First-principles data

triclinic Bi2F12Zn (P-1)
functional: r²SCAN+D3(BJ)
electron effective mass m*: 0.81 m_e